Simulation summary

| compound | space group | functional | remark | mixing enthalpy with respect to Cm Na<sub>4</sub>SiGeO<sub>6</sub> and Cm Na<sub>4</sub>SiGeS<sub>6</sub> [meV per atom] |
|---|---|---|---|---|
| Na<sub>4</sub>SiGeSO<sub>5</sub> | Cm | r2SCAN | doubtful: it includes the strain energy of another functional's geometry | 78.29 |